Compound & Space group & System & Functional & Remark & Net spin moment of the cell [μB] & Largest spin moment on one atom [μB] \\
\hline
rhombohedral barium orthovanadate & R-3m, rhombohedral & Te atom occupying a vanadium lattice site, doped with 25% tellurium & SOGGA & doubtful & 0.200 & 0.047 \\
tetragonal KCuH2 & I-42d, tetragonal & Mg atom occupying a Cu lattice site, substitution level 1/8 & GGA-PBEsol & doubtful: the moment doesn't fit the electron count, so bands are partly filled on this k-mesh & 0.704 & 0.020 \\
chalcopyrite CuGaTe2 & I-42d & Mo substituting for Ga, 1 in 10 & r2SCAN+rVV10 & - & 1 & 0.823 \\
tetragonal Cs2CaCl2I2 & I4/mmm, tetragonal & Te atom occupying an I lattice site, substitution level 1/10 & r2SCAN+D3(BJ) & - & 1 & 0.657 \\